First-principles data

a Si vacancy near the interface of SiO2 on Si(111), 0.7 Å into the Si from interface 2, at a site bonded to 1 O + 3 Si | HSE06 (remark: one site in one model; not converged with the cell's size; this method missed its lab check) | vertical level above valence band of Si (charge 0 to -1) 1.06 eV | relaxation energy after the vertical transition (charge 0 to -1) 0.17 eV | vertical level above valence band of Si (charge -1 to 0) 0.71 eV | relaxation energy after the vertical transition (charge -1 to 0) 0.18 eV | mass-weighted displacement ΔQ between the charge states (0/-1) 1.6 amu^½ Å
amorphous InGaO_x (In/Ga = 1/5), O atom (neighbours Ga at 1.85 Å (which has 4 O), Ga at 1.87 Å (3 O), Ga at 1.92 Å (4 O); 2.62 Å from the defect) at an O vacancy holding two H (charge 0; as two H on metals; the missing O was bonded to 3 Ga; nearest metals Ga at 1.9 Å, Ga at 2.0 Å, Ga at 2.1 Å, Ga at 3.7 Å and Ga at 3.9 Å) | HSE06 on r2SCAN geometries (remark: such values missed their lab check; a learned potential made the glass) | quadrupole coupling C_Q of ¹⁷O 5.68 MHz | field-gradient asymmetry η 0.25
amorphous GaZnO_x (Ga/Zn = 1/5), Zn atom (bonded to 3 O; to 4 O without the defect; 1.61 Å from the defect) at an O vacancy with one H 2.5 Å away (charge -1; as H on metal; the missing O was bonded to 1 Ga and 3 Zn; the metals nearest to the vacant site are Ga at 1.6 Å, Zn at 1.6 Å, Zn at 1.7 Å, Zn at 2.5 Å and Ga at 3.2 Å) | LAK on r2SCAN geometries (remark: such values missed their lab check; a learned potential made the glass; metals trap two of the electrons, and in HSE06 such forms are almost never as stable as charge +1) | quadrupole coupling C_Q of ⁶⁷Zn 31.4 MHz
α-cristobalite SiO2(101) with 4.9 single silanols per nm², reaction Y-O-H* + ZnEt2 → Y-O-ZnEt* + C2H6 (next cycle's ligand exchange; following O-H* + YCp3 → O-Y(C5H5)2* + CpH and then O-Y(C5H5)2* + H2O → O-Y(C5H5)(OH)* + CpH and then O-Y(C5H5)(OH)* + H2O → O-Y(OH)2* + CpH; the grafted Y is bonded to three O and one OH of the surface), 1.63 nm² cell | transition-state theory on rev-vdW-DF2//r2SCAN+rVV10 (remark: r2SCAN+rVV10 missed its lab check on barriers; a surface group had already gained or lost an atom, unlike in the equation; the reference surface relaxed to a lower form; the starting fragment isn't quite the equation's) | log10 of the rate of crossing the barrier in s⁻¹ (from the gas at 1 Torr, per free site, 100 °C) -4.7 | log10 of the rate of crossing the barrier in s⁻¹ (from the gas at 1 Torr, per free site, 200 °C) -3.7 | log10 of the rate of crossing the barrier in s⁻¹ (from the gas at 1 Torr, per free site, 300 °C) -2.9 | log10 of the rate of crossing the barrier in s⁻¹ (from the gas at 1 Torr, per free site, 400 °C) -2.4 | log10 of the rate constant of crossing the barrier in s⁻¹ (from the adsorbed state, 100 °C) -1.7 | log10 of the rate constant of crossing the barrier in s⁻¹ (from the adsorbed state, 200 °C) 1.5